Ti$_{2}$RhIr (Cmmm, No. 65); DFT (r2SCAN); DOS at E$_{F}$ with SOC: 1.06 per eV per atom; cohesion energy calculated with SO coupling: 6.10 eV atom⁻¹